{"formula": "monoclinic HfO2", "sg": "P21/c, no. 14", "case": "vacancy-barium pair (V_O–Ba_Hf), net charge -1, electron spin 1/2, host O site with 3 bonds to Hf averaging 2.08 Å, symmetry close to C1", "xc": "DD-PBE0 on HSE06 geometries", "net spin on all the Ba atoms [electrons]": 0.17, "net spin on all the Hf atoms [electrons]": 0.53, "net spin on all the O atoms [electrons]": 0.30}